DFT results

crystal  symmetry  case  theory  remark  substitution energy E$_{sub}$ [eV]
Ca1 Cu2 P2  I4/mmm  Cl-on-P substitution, substitution level 1/18  HSE06  -  0.1
V  Im-3m  Pd substituting for V, 1 in 32  TM  doubtful: it includes the strain energy of another functional's geometry  -0.9
Ge5 Ta8  R$\bar{3}$m  Al-on-Ge substitution (12-fold site), substitution level 1/10  r2SCAN  -  -0.5
Hf2 Nb1 O8 Ti1  Pmm2  Ta-on-Hf substitution (site 2 of 2), substitution level 1/4  HSE06  doubtful: it includes the strain energy of another functional's geometry  2.4
Ga3 Ge1 Pd4  R3  Pb-on-Ga substitution, substitution level 1/12  PET-OMat-S (machine-learned potential)  -  1.6
Ag1 In2 Na1 Te4  I$\bar{4}$  Cd-on-Ag substitution, substitution level 1/4  LDA  doubtful: it includes the strain energy of another functional's geometry  0.1
fluorite-type PtAl2  Fm-3m  Cd substituting for Pt, 1 in 16  r2SCAN  doubtful  3.2
Co12 Hf2 Si7  P$\bar{6}$  Pt-on-Co substitution (4-fold site), substitution level 1/24  OFR2  doubtful: it includes the strain energy of another functional's geometry  -0.1
Hf3 S5 Te1  P3m1  Cl-on-S substitution (site 3 of 5), substitution level 1/20  GAM  doubtful: it includes the strain energy of another functional's geometry  0.0
Au1 S2 Sc1 Se1 Sn1  Cmcm  Pb-on-Au substitution, substitution level 1/6  HSE06  doubtful: it includes the strain energy of another functional's geometry  0.9
Rh1 Ta2 V1  P4$_2$/mmc  W-on-Ta substitution, substitution level 1/16  r²SCAN+SOC  doubtful: it includes the strain energy of another functional's geometry  0.5
Cd5 S8 Te2 Zn5  P1  In-on-Cd substitution (site 5 of 5), substitution level 1/10  LDA  doubtful: it includes the strain energy of another functional's geometry  0.8